## Y₂Ir₂In [C2/c]
r2SCAN meta-GGA results
intensity reflection coefficient at 450 nm: 47 %
intensity reflection coefficient at 550 nm: 49 %
intensity reflection coefficient at 633 nm: 48 %
intensity reflection coefficient at 650 nm: 48 %

## Ca₄Al₂Sn₅ [P2/m]
r2SCAN meta-GGA results
intensity reflection coefficient at 450 nm: 51 %
intensity reflection coefficient at 550 nm: 54 %
intensity reflection coefficient at 633 nm: 55 %
intensity reflection coefficient at 650 nm: 54 %

## ScPd₅Zn₄ [P4/mmm]
r2SCAN meta-GGA results
intensity reflection coefficient at 450 nm: 45 %
intensity reflection coefficient at 550 nm: 51 %
intensity reflection coefficient at 633 nm: 62 %
intensity reflection coefficient at 650 nm: 64 %

## TiRhAs [P6̄2m]
r2SCAN meta-GGA results
intensity reflection coefficient at 450 nm: 49 %
intensity reflection coefficient at 550 nm: 51 %
intensity reflection coefficient at 633 nm: 49 %
intensity reflection coefficient at 650 nm: 48 %

## BaSrAgZn [F4̄3m]
r2SCAN meta-GGA results
intensity reflection coefficient at 450 nm: 50 %
intensity reflection coefficient at 550 nm: 41 %
intensity reflection coefficient at 633 nm: 45 %
intensity reflection coefficient at 650 nm: 48 %

## Ba₄RhO [Cmcm]
r2SCAN meta-GGA results
intensity reflection coefficient at 450 nm: 42 %
intensity reflection coefficient at 550 nm: 41 %
intensity reflection coefficient at 633 nm: 37 %
intensity reflection coefficient at 650 nm: 38 %

## Hf₃Pt₁₂In [P4/mmm]
r2SCAN meta-GGA results
intensity reflection coefficient at 450 nm: 60 %
intensity reflection coefficient at 550 nm: 58 %
intensity reflection coefficient at 633 nm: 62 %
intensity reflection coefficient at 650 nm: 62 %

## Pt2Te [C2/m]
r2SCAN meta-GGA results
intensity reflection coefficient at 450 nm: 57 %
intensity reflection coefficient at 550 nm: 61 %
intensity reflection coefficient at 633 nm: 63 %
intensity reflection coefficient at 650 nm: 64 %